| compound | case | functional | remark | stable charge across the gap of amorphous Si3N4 [e] |
|---|---|---|---|---|
| regular O atom (as a self-trapping site) near the interface of SiO2 on Si3N4 | 2-coordinated site (all Si) in amorphous SiO2, 1.7 Å away from interface 2 | HSE06 | one site in one model; shallow levels aren't counted | 0.00 |